- zinc blende InP in No. 216, Be dopant on an In site neighboring a P-on-In antisite, charge +1, Cs symmetry, local vibrational mode: the 14th highest of 14 found about its light atoms, in a phonon gap: r2SCAN (remark: further local modes may be missing; the cell may be too small) angle of the motion from a ⟨100⟩ direction (for the defect's P) 9 degrees